{"formula": "Co3Pt13", "sg": "Amm2", "xc": "DFT (r2SCAN)", "heat of formation [eV atom⁻¹]": -0.02}
{"formula": "Pb2CoNpO8", "sg": "Cmmm", "xc": "r²SCAN+U", "heat of formation [eV atom⁻¹]": -1.69}
{"formula": "YClF2", "sg": "Cmcm", "xc": "DFT (r2SCAN)", "heat of formation [eV atom⁻¹]": -3.86}
{"formula": "CaScZr2N4", "sg": "Imma", "xc": "DFT (r2SCAN)", "heat of formation [eV atom⁻¹]": -1.90}